{"compound": "cubic ZnTe", "system": "H interstitial complexed with the H interstitial, charge 0, nearly D2d symmetry, local vibrational mode: the highest of 4, mainly a stretch of H-H", "method": "r2SCAN meta-GGA", "single-mode anharmonic fundamental ν01 [cm^-1]": 3960, "first overtone ν02 (anharmonic) [cm^-1]": 7640, "anharmonic fundamental ν01 of the doubly deuterated isotopologue (both H → D) [cm^-1]": 2858, "anharmonicity-corrected H/D isotopic wavenumber ratio": 1.385, "(ν_anh − ν_harm)/ν_harm [%]": -6.4}
{"compound": "Cu2O", "space_group": "Pn-3m", "system": "H interstitial, charge +1, Cs symmetry, local vibrational mode: the highest of 6 found about its light atoms, mainly a stretch of O-H", "method": "r2SCAN meta-GGA", "remark": "the structure may be metastable in r2SCAN", "single-mode anharmonic fundamental ν01 [cm^-1]": 3188, "first overtone ν02 (anharmonic) [cm^-1]": 6103, "anharmonically corrected fundamental band position after H-to-D exchange [cm^-1]": 2373, "anharmonicity-corrected H/D isotopic wavenumber ratio": 1.344, "(ν_anh − ν_harm)/ν_harm [%]": -7.0}
{"compound": "HfO2", "space_group": "Pca21", "system": "N on O's site next to interstitial H, charge +2, at a 3-fold site of O, C1 symmetry, local vibrational mode: the highest of 4, mainly a stretch of N-H", "method": "r2SCAN meta-GGA", "single-mode anharmonic fundamental ν01 [cm^-1]": 3275, "first overtone ν02 (anharmonic) [cm^-1]": 6393, "anharmonically corrected fundamental band position after H-to-D exchange [cm^-1]": 2421, "anharmonicity-corrected H/D isotopic wavenumber ratio": 1.353, "(ν_anh − ν_harm)/ν_harm [%]": -4.4}